Computed values

Ca3MgSe4 in Pm-3m, no. 221, compare: mixture | LDA | computed Kohn–Sham gap in the local-density approximation (LDA) 1.15 eV
IrPd2Al2Bi in P4/nmm, no. 129, compare: mixture | LDA | computed Kohn–Sham gap in the local-density approximation (LDA) 0.00 eV